Calculated properties

Calculations on an antimony substitutional on sulfur in zincblende CdS (No. 216) (in the growth that favours it most, with chemical potentials relative to the elements of -0.21 eV for Sb and -1.61 eV for S) with r2SCAN with HSE06 band edges + a polaron self-interaction correction (remark: not checked against measurements) yield a formation energy at the VBM for charge state 0 of 1.45 eV and a formation energy with the Fermi level at midgap of 1.45 eV.
With r2SCAN with HSE06 band edges + a polaron self-interaction correction, we obtain for a silver substitutional on zinc in zincblende ZnSe (in the growth that favours it most, with chemical potentials relative to the elements of -0.18 eV for Ag and -1.66 eV for Zn) (remark: not checked against measurements) a formation energy at the VBM for charge state 0 of 0.77 eV.
With HSE06, we obtain for interstitial N in ZrO2 (Pca21) (with the pure elements as reservoirs) (remark: a lower state may be missing; not checked against measurements) a formation energy at the VBM for charge state -3 of 14.47 eV.
With HSE06, we obtain for K on Ga's site in zinc-blende GaAs (F-43m) (with the pure elements as reservoirs) (remark: not converged with the cell's size; not checked against measurements) a formation energy at the VBM for charge state 0 of 3.83 eV.
With r2SCAN+rVV10 with HSE06 band edges, we obtain for an interstitial silicon atom in α-As2Te3 (in the growth that favours it most, with chemical potentials relative to the elements of -0.28 eV for Si) (remark: a lower state may be missing; not checked against measurements) a formation energy at the VBM for charge state +4 of 0.30 eV, a formation energy at the VBM for charge state +2 of 0.30 eV and a formation energy with the Fermi level at midgap of 1.06 eV.
Calculations on a boron substitutional on cerium in ceria (CeO2) (with chemical potentials relative to the elements of 0 eV for B and 0 eV for Ce) with r2SCAN with HSE06 band edges (remark: not checked against measurements) yield a formation energy at the VBM for charge state +3 of 3.61 eV, a formation energy at the VBM for charge state +2 of 5.93 eV, a formation energy at the VBM for charge state +1 of 7.00 eV, a formation energy at the VBM for charge state 0 of 8.51 eV, a formation energy at the VBM for charge state -1 of 9.41 eV and a formation energy with the Fermi level at midgap of 7.59 eV.
Calculations on a silicon substitutional on nitrogen in YAl3N4 (No. 8) (an ordered alloy, on the 2a site with 4 Al neighbours at a mean 2.02 Å, in the growth that favours it most, with chemical potentials relative to the elements of -0.2 eV for Si and -2.3 eV for N) with r2SCAN with HSE06 band edges (remark: a lower state may be missing; an unsure finite-size correction; the host itself is unstable; the chemical potentials are unsure; not checked against measurements) yield a formation energy at the VBM for charge state +5 of -6.04 eV.
With r2SCAN with HSE06 band edges, we obtain for an interstitial aluminum atom in α-Si3N4 (in the growth that favours it most, with chemical potentials relative to the elements of -1.03 eV for Al) (remark: a lower state may be missing; an unsure finite-size correction; not checked against measurements) a formation energy at the VBM for charge state +3 of -2.44 eV and a formation energy at the VBM for charge state -4 of 25.79 eV.